{"formula": "Ca2Ti2O5", "sg": "#123", "xc": "PBEsol", "bulk modulus B_0 [GPa]": 152}
{"formula": "FrAgCu2S2", "sg": "#12", "xc": "PBEsol", "bulk modulus B_0 [GPa]": 17}
{"formula": "Sc8AsP3Te4", "sg": "#166", "xc": "PBEsol", "bulk modulus B_0 [GPa]": 84}
{"formula": "In6Se5S", "sg": "#156", "xc": "rev-vdW-DF2", "bulk modulus B_0 [GPa]": 26}
{"formula": "ordered Hf0.5Zr0.5Si0.5Ge0.5", "sg": "#11", "xc": "PET-OMat-S (machine-learned potential)", "bulk modulus B_0 [GPa]": 130}
{"formula": "InGaAl5As7", "sg": "#160", "xc": "r²SCAN", "bulk modulus B_0 [GPa]": 72}
{"formula": "WPt6Zn", "sg": "#123", "xc": "SevenNet-0 (machine-learned potential)", "bulk modulus B_0 [GPa]": 213}
{"formula": "TiAgCuAl", "sg": "F-43m", "case": "on the lattice of ScAgCuAl", "xc": "PET-OMat-S (machine-learned potential)", "bulk modulus B_0 [GPa]": 88}
{"formula": "Tl2AgRhCl6", "sg": "#225", "xc": "PET-OMAD-S (machine-learned potential)", "bulk modulus B_0 [GPa]": 41}
{"formula": "Ti2V3Fe", "sg": "#166", "xc": "PBEsol", "bulk modulus B_0 [GPa]": 185}
{"formula": "CoCu", "sg": "#5", "xc": "EAM (force field)", "bulk modulus B_0 [GPa]": 142}
{"formula": "Fe7Co", "sg": "#139", "xc": "EAM (force field)", "bulk modulus B_0 [GPa]": 175}